Computed values

With hybrid DFT (HSE06), we obtain for the (100) facet of CsCuSe (Cmcm, no. 63) (d_slab = 10.9 Å) an ionization energy of 3.04 eV.
Calculations on the (100) facet of BiBO₃ (P2₁/c, no. 14) (d_slab = 12.4 Å) with PBEsol+D3(BJ) yield a theoretical band gap of 3.51 eV.
Calculations on the (110) surface of Sr2Ca (I4/mmm) (11.6 Å film) with DFT (r2SCAN) yield a mean distance to the nearest neighbour of 3.999 Å, a distance between the film's outermost nuclei of 8.974 Å and a shortest distance between two atoms of 3.926 Å.
With OFR2, we obtain for Pd₃SbO₈ (R-3m, no. 166) a density of states within about 0.4 eV of the Fermi level of 0.475 states/eV per atom.
With DFT (r2SCAN), we obtain for the (001) facet of VTaO₄ (P2₁/c, no. 14) (d_slab = 10.0 Å) a net magnetic moment of 0.33 μB/atom.
With DFT (PBEsol), we obtain for Ti₂CSb (P6₃/mmc, no. 194) a formation energy of -0.79 eV/atom.
With DFT (r2SCAN), we obtain for the (110) facet of Rb₂VF₂Cl₄ (C2/m, no. 12) (d_slab = 16.8 Å) a net magnetic moment of 0.11 μB/atom.
With DFT (LDA), we obtain for ZnTaNbN₄ (Imma, no. 74) a volume of 11.5 Å³/atom.
Calculations on Hf2Sb (I4/mmm) with PET-OMat-S (machine-learned potential) yield a volume of 21.9 Å³/atom.
Calculations on Zr₈C₃N₂ (C2/m, no. 12) with DFT (LDA) yield a density of states within about 0.4 eV of the Fermi level of 0.415 states/eV per atom.
Calculations on BaSrMgH₆ (P3m1, no. 156) with PET-OMAD-S+D3(BJ) (machine-learned potential) yield a transverse speed of sound in a polycrystal of 3.104 km/s and an elastic Debye temperature of 443.5 K.
With PET-OMat-S (machine-learned potential), we obtain for the (110) facet of FeNiZn₂ (P4/mmm, no. 123) (d_slab = 5.5 Å) a surface energy of 1.58 J/m2.
Calculations on F_N (next to 3 Ta and 3 V) in ordered Ta₀.₅Nb₀.₅VN₂ (P-6m2, no. 187) (1 in every 16 substituted) with DFT (r2SCAN) (remark: doubtful) yield a lattice constant a of 2.904 Å, a lattice constant c of 10.81 Å, a mean distance from the doped site to its 6 nearest neighbours of 2.279 Å and a change in volume per atom of 2.637 %.
Calculations on Li₂CdSiSe₃Te (Cm, no. 8) with hybrid DFT (HSE06) yield a theoretical band gap of 2.41 eV.
Calculations on YbMn₂Ge₂ (I4/mmm, no. 139) with PBEsol+SOC (remark: 4f moments left out) yield a net magnetic moment of 0.79 μB/atom.
With DFT (PBEsol), we obtain for the (0001) surface of Co2Ga2Sn (P-3m1) (4.9 Å film) a work function of 4.85 eV.
With DFT (PBEsol), we obtain for Y₄In₂O₉ (Cm, no. 8) (remark: doubtful: the cell and its end members may not have kept one structure) an energy of mixing from Y2O3 and In2O3 in the C2/m structure of 31.67 meV/atom.
With hybrid DFT (HSE06), we obtain for GdScO3 (P21/m) a net magnetic moment of 1.40 μB/atom.
With hybrid DFT (HSE06), we obtain for the (101) surface of Ti2Pd3Ag (P4/mmm) (11.0 Å film) a density of states within about 0.2 eV of the Fermi level of 0.478 states/eV per atom.
Calculations on the (010) facet of Y₂Rh₂Zn (Immm, no. 71) (d_slab = 11.6 Å) with optB86b-vdW yield a work function of 3.67 eV.
With DFT (LDA), we obtain for Sb_Ru in orthorhombic RuB₂ (1 in every 8 substituted) (remark: doubtful: it includes the strain energy of another functional's geometry) a substitution energy of 6.60 eV.
Calculations on the (010) facet of CoPS (P2₁/c, no. 14) (d_slab = 13.4 Å) with HISS yield a theoretical band gap of 1.30 eV. Experimentally, bulk CoPS (pyrite-type derivative, tetragonal) has a band gap of 0.4 eV (298 K).
With PET-OMat-S (machine-learned potential), we obtain for HfZr₂SiC₄ (P3m1, no. 156) a formation energy of -0.13 eV/atom.
Calculations on Re_In in Bi2Te3-type In₂Te₃ (1 in every 14 substituted) with DFT (PBEsol) (remark: doubtful: it includes the strain energy of another functional's geometry) yield a substitution energy of 1.85 eV.